DFT results

ωB97M-V//r2SCAN+rVV10 gives the reaction O-[C3H9Si]* + Hf(OiPr)4 → O-Hf(OiPr)3* + [C3H9Si]OiPr (Hf(OiPr)4 = tetraisopropoxohafnium) at a full inhibitor layer of (dimethylamino)trimethylsilane (bound by SiMe3(NMe2) + H* → SiC3H9* + C2H7N; 2.8 per nm²), less one molecule per cell, on amorphous SiO2 with 4.1×10¹⁴ OH/cm² (1.45 nm² supercell) (remark: not checked against measurements; one patch of a glass that a learned potential made; the slab has a lower form; the top may be a constrained point on the way into the layer) a ΔETS (vs. separated reactants) of -0.50 eV.

rev-vdW-DF2//r2SCAN+rVV10 gives the reaction O-H* + AlMe2(OiPr) → O-AlMe(OiPr)* + CH4 (AlMe2(OiPr) = isopropoxodimethylaluminium) on amorphous HfO2 with 6.7×10¹⁴ OH/cm² (1.19 nm² supercell) (remark: r2SCAN+rVV10 missed its lab check on barriers; one patch of a glass that a learned potential made) a ΔETS (vs. separated reactants) of -1.44 eV.

rev-vdW-DF2//r2SCAN+rVV10 predicts that the reaction Ru(tmm)(CO)3 → C7H5O3Ru* + H* (by C-H scission; Ru(tmm)(CO)3 = tricarbonyl(trimethylenemethane)ruthenium) at a full inhibitor layer of 3-hexyne (bound by hexyne → C6H9* + ½ H2; 3.2 per nm²) on clean Ru(0001) surface (1.57 nm² supercell) (remark: not checked against measurements; the inhibitors move aside, over an unknown barrier) has a ΔETS (vs. separated reactants) of 1.72 eV, an activation barrier relative to the adsorbed state of 2.06 eV, a TS energy on the inhibited surface relative to that on the uninhibited surface, each at its best site of 4.75 eV and a ΔEr for forming the adsorbed products from the non-interacting reactants of 0.87 eV.

ωB97M-V//r2SCAN+rVV10 predicts that the reaction [C5H7O2]* + Hf(NEtMe)4 → NEtMe* + [C5H7O2]Hf(NEtMe)3 (Hf(NEtMe)4 = tetrakis(ethylmethylamido)hafnium) at a full inhibitor layer of acetylacetone (enol) (bound by Hacac + NH2* → C5H7O2* + NH3; 3.4 per nm²), less one molecule per cell, on amorphous Si3N4 with 4.3 NH2 and 4.3 NH per 100 Å² of surface (1.16 nm² supercell) (remark: not checked against measurements; from a constrained structure, not a true saddle; its edge-sharing tetrahedra may be unusually reactive; one patch of a glass that a learned potential made; the slab has a lower form) has a ΔETS (vs. separated reactants) of 2.59 eV.

r2SCAN+rVV10 predicts that the reaction O-H* + Ta(NMe2)5 → O-Ta(NMe2)4* + HNMe2 (Ta(NMe2)5 = pentakis(dimethylamido)tantalum) on amorphous Al2O3 with 7.2×10¹⁴ OH/cm² (1.11 nm² supercell) (remark: this method missed its lab check on barriers; one patch of a glass that a learned potential made; other bonds change too; the slab has a lower form) has a ΔETS (vs. separated reactants) of -1.25 eV.

optB88-vdW//r2SCAN+rVV10 gives the reaction Si2Cl6 → Si(SiCl3)Cl2* + Cl* at a full inhibitor layer of butanethiol (bound by BuSH → C4H9S* + ½ H2; 6.1 per nm²) on clean Cu(111) surface (1.48 nm² supercell) (remark: not checked against measurements; a surface atom is drawn up, over an unknown barrier; from a constrained structure, not a true saddle; its electronic state is in doubt) a ΔETS (vs. separated reactants) of 1.66 eV, an activation barrier relative to the adsorbed state of 2.22 eV and a TS energy on the inhibited surface relative to that on the uninhibited surface, each at its best site of 1.53 eV.

r2SCAN+rVV10 gives the reaction [C3H7O]* + Mo(CO)6 → [C3H7O]Mo(CO)5* + CO at a full inhibitor layer of isopropanol (bound by iPrOH → C3H7O* + ½ H2; 4.0 per nm²) on clean W(110) surface (1.48 nm² supercell) (remark: not checked against measurements; from a constrained structure, not a true saddle; the top may be a constrained point on the way into the layer) a ΔETS (vs. separated reactants) of 1.13 eV.